vdW-DF-cx gives an atomically thin sheet of InBi2SbS2Te4 (Pm, monoclinic) (3 layers thick) (remark: doubtful) an electron affinity of 4.55 eV.

GGA-PBEsol gives Sb4Se3Te3 (C2/m) a lattice constant a of 19.52 Å, a lattice constant b of 4.147 Å, a lattice constant c of 7.186 Å, a density of 6.361 g/cm³, a mean distance to the nearest neighbour of 2.885 Å and a β of the conventional cell of 96.68 °.

r2SCAN+D3(BJ) gives a bromine-for-sulfur substitution (site 3 of 4) in W2NbS4Se2 (Cm, monoclinic) (1 of 12 replaced) (remark: doubtful) a density of states within about 0.4 eV of the Fermi level of 0.215 states/eV per atom.

SCAN gives a neutral H interstitial in LaIn3 (Pm-3m) (32-atom cell, La-rich) (remark: doubtful: it includes the strain energy of another functional's geometry) a defect formation energy of 0.34 eV.

HSEsol gives an atomically thin sheet of NbCrS4 a net moment of 0.49 μB/atom.

GGA-PBE predicts that a (110) thin film of lithium iodide (LiI) (approximately 11 Å thick, with H on the outermost I sites) has an electron affinity of 1.36 eV.

HSE06@PBE gives Te2GeO6(010) (P2_1/c, monoclinic) (d_slab = 13.7 Å) an electron affinity of 3.85 eV.

GGA-PBEsol predicts that Zn substituting for Al (site 1 of 3) in InAl3N4 (P3m1) (1 in 12) has a lattice constant a of 3.208 Å, a lattice constant c of 10.54 Å, a mean distance from the doped site to its 4 nearest neighbours of 2.011 Å and a change in volume per atom of 0.816 %.

GGA-PBEsol gives a (0001)-oriented surface of magnesium (Mg) (R-3m, rhombohedral) (d_slab = 13.0 Å) a mean distance to the nearest neighbour of 3.166 Å, a distance between the film's outermost nuclei of 10.39 Å and a shortest distance between two atoms of 3.166 Å.

r²SCAN gives a chromium-for-iridium substitution in rutile-type iridium oxide (1 of 8 replaced) a lattice constant a of 4.484 Å, a lattice constant c of 3.135 Å, a mean distance from the doped site to its 6 nearest neighbours of 1.951 Å and a change in volume per atom of -0.985 %.

PBE+U+D3(BJ) gives zinc-blende ZnS (F-43m) a static permittivity of 8.7. In the lab, it shows a static permittivity of 8.32 (sphalerite, single crystal, clamped (constant strain)).

GGA-PBEsol gives a neutral H interstitial in MgCu4Sn (F-43m) (24-atom cell, from the pure elements) a defect formation energy of 0.44 eV.